Computed values

Hf1 Pt1 Si2 (Cmcm, orthorhombic) was studied in r²SCAN, where its nearest neighbours (Si–Si) equals 2.33 Å, its nearest neighbours (Pt–Si) equals 2.34 Å and its nearest neighbours (Hf–Si) equals 2.77 Å. Within r²SCAN, Y6RhZn5 (Cmmm) is found to have a nearest neighbours (Y–Rh) of 2.99 Å and a nearest neighbours (Y–Zn) of 3.02 Å. Within r²SCAN+U, BiZnCoO5 (P21/c) is found to have a nearest neighbours (Co–O) of 1.83 Å, a nearest neighbours (Zn–O) of 1.94 Å and a nearest neighbours (Bi–O) of 2.09 Å. Mn3 Mo1 V4 (P4/mmm, tetragonal) was studied in r²SCAN, where its nearest neighbours (V–Mn) equals 2.57 Å and its nearest neighbours (V–Mo) equals 2.62 Å. Within r²SCAN, Na2Ba2SrAl4F20 (P21/c) is found to have a nearest neighbours (Al–F) of 1.77 Å, a nearest neighbours (Na–F) of 2.15 Å, a nearest neighbours (Sr–F) of 2.49 Å and a nearest neighbours (Ba–F) of 2.68 Å. Within r²SCAN, Cu1 Pd1 Zn2 (Fm-3m, cubic) is found to have a nearest neighbours (Cu–Zn) of 2.59 Å and a nearest neighbours (Pd–Zn) of 2.59 Å. In6 Mg5 Sc1 (Immm, orthorhombic) was studied in r²SCAN, where its nearest neighbours (Sc–In) equals 3.11 Å and its nearest neighbours (Mg–In) equals 3.12 Å. Within r²SCAN+U+rVV10, Cl8 Fe2 Ni1 (C2/m, monoclinic) is found to have a nearest neighbours (Fe–Cl) of 2.15 Å and a nearest neighbours (Ni–Cl) of 2.41 Å. C14H13Cl2NO3 (P-1) was studied in r²SCAN+rVV10, where its nearest neighbours (C–Cl) equals 1.74 Å. Within r²SCAN, Hf3NbO (Pm-3m) is found to have a nearest neighbours (Hf–O) of 2.22 Å and a nearest neighbours (Hf–Nb) of 3.14 Å. Within r²SCAN+rVV10, Bi1 La2 Ni1 (Pnma, orthorhombic) is found to have a nearest neighbours (Ni–Ni) of 2.52 Å, a nearest neighbours (La–Ni) of 2.67 Å and a nearest neighbours (Ni–Bi) of 2.85 Å. Within r²SCAN+U, C1 Cu1 O5 Sr2 (I4/m, tetragonal) is found to have a nearest neighbours (C–O) of 1.28 Å, a nearest neighbours (Cu–O) of 1.96 Å and a nearest neighbours (Sr–O) of 2.50 Å. I1 N2 Pu1 Sm1 (P2₁/m, monoclinic) was studied in r²SCAN, where its nearest neighbours (Pu–N) equals 2.13 Å, its nearest neighbours (Sm–N) equals 2.32 Å and its nearest neighbours (Sm–I) equals 3.38 Å. Na2 O8 Pb1 Ru3 (R3m, rhombohedral) was studied in r²SCAN, where its nearest neighbours (Ru–O) equals 1.97 Å, its nearest neighbours (Na–O) equals 2.19 Å and its nearest neighbours (Pb–O) equals 2.22 Å. Within r²SCAN, Ra(OH)₂·H₂O (P2₁/m, monoclinic) is found to have a nearest neighbours (O–H) of 0.96 Å and a nearest neighbours (Ra–O) of 2.72 Å. C₁₂H₁₃IN₂O₄ (P2₁, monoclinic) was studied in r²SCAN+rVV10, where its nearest neighbours (C–I) equals 2.10 Å. Within r²SCAN+rVV10, Ce1 K1 Se3 Zn1 (Cmcm, orthorhombic) is found to have a nearest neighbours (Zn–Se) of 2.43 Å, a nearest neighbours (Ce–Se) of 2.96 Å and a nearest neighbours (K–Se) of 3.33 Å. Li3Cr2VO6 (C2/m) was studied in r²SCAN+U, where its nearest neighbours (Cr–O) equals 2.00 Å, its nearest neighbours (V–O) equals 2.01 Å and its nearest neighbours (Li–O) equals 2.06 Å. Br8 Cu3 Ni1 (C2/m, monoclinic) was studied in r²SCAN+U+rVV10, where its nearest neighbours (Cu–Br) equals 2.43 Å and its nearest neighbours (Ni–Br) equals 2.50 Å. Y3Te4 (Pbam) was studied in r²SCAN+rVV10, where its nearest neighbours (Y–Te) equals 3.05 Å. Ag6 Au5 Ga1 (Immm, orthorhombic) was studied in r²SCAN, where its nearest neighbours (Au–Ga) equals 2.77 Å, its nearest neighbours (Ag–Ag) equals 2.85 Å and its nearest neighbours (Au–Au) equals 2.88 Å. Ag3 Se3 Y1 (P-31m, trigonal) was studied in r²SCAN, where its nearest neighbours (Ag–Se) equals 2.69 Å and its nearest neighbours (Y–Se) equals 2.89 Å. Within r²SCAN, WPt9Cu2 (P4/mmm) is found to have a nearest neighbours (Pt–Cu) of 2.71 Å, a nearest neighbours (Pt–Pt) of 2.74 Å and a nearest neighbours (W–Pt) of 2.74 Å. Within r²SCAN, Bi1 Rh1 Y1 (Pnma, orthorhombic) is found to have a nearest neighbours (Rh–Bi) of 2.70 Å and a nearest neighbours (Y–Rh) of 3.01 Å.